DFT results

Q: What does DFT-HSE06 give for interstitial-type N defect near the boundary of non-crystalline HfO2 on non-crystalline In3GaZn2O8 (0.6 Å into the amorphous In3GaZn2O8 from interface 2, bonded to 2 O at charge +3, bonded to 2 Hf + 1 In + 1 O at charge -1) (remark: one site in one model; a metastable level; the glass itself may hold the carrier; includes a wider rearrangement of the stack; not converged with the cell's size; this method missed its lab check)?
A: The transition level above valence band of amorphous In3GaZn2O8 (+2/0) is 2.00 eV.